crystal & symmetry & theory & V/N [Å³/atom] \\
\hline
ZrGaGe & Cmcm & r2SCAN meta-GGA & 18.2 \\
CoSbSe₃ & #62 & r2SCAN+rVV10 & 21.3 \\
Ag₆Zn₅ & #12 & r2SCAN meta-GGA & 16.2 \\
Ti2Cr3Si & P63/mmc & r2SCAN meta-GGA & 13.2 \\
Y₇Pd₂Se₂ & #44 & r2SCAN meta-GGA & 25.8 \\
LiCaMgGa & F-43m & r2SCAN meta-GGA & 21.4 \\
Cd₃PI₂Cl & #6 & r2SCAN+rVV10 & 33.3 \\
Nb4WSe10 & R3m & r2SCAN+rVV10 & 22.1 \\
Ce2Re3Si5 & P4/mnc & r2SCAN meta-GGA & 17.0 \\
Zr6Ir7Ga16 & Fm-3m & r2SCAN meta-GGA & 16.2 \\
LaPd5Al2 & Immm & r2SCAN meta-GGA & 17.6 \\
Ti₅Al₂Sn & #140 & r2SCAN meta-GGA & 17.6 \\
Cu₄ZnIn & #216 & r2SCAN meta-GGA & 13.7 \\
CsScSe4 & P4/nbm & r2SCAN+rVV10 & 27.2 \\
Te₁₇Se₁₂ & #1 & r2SCAN+rVV10 & 34.7 \\
Li3LaU2Se6 & C2/m & r2SCAN meta-GGA & 25.2 \\